First-principles data

formula  space group  case  functional  remark  result  expt.
Hf$_{2}$TiN$_{3}$  I4/mmm, #139  -  DFT-PBE  doubtful: it includes the strain energy of another functional's geometry  enthalpy of formation -1.71 eV/atom  -
Sr2TiMnS6  Fm-3m  -  DFT (LDA)  -  atomic volume 19.3 Å³ per atom  -
VCoNiSi6  I4mm  +3% biaxial strain in the (001) plane  DFT-PBE  -  atomic volume 14.1 Å³ per atom  -
zinc-blende ZnO  -  +1.6% axial strain in the [111] direction  HSE06@PBE  -  calculated minimum direct energy gap 2.318 eV  unstrained ZnO (zinc blende, F-43m): band gap = 3.27 eV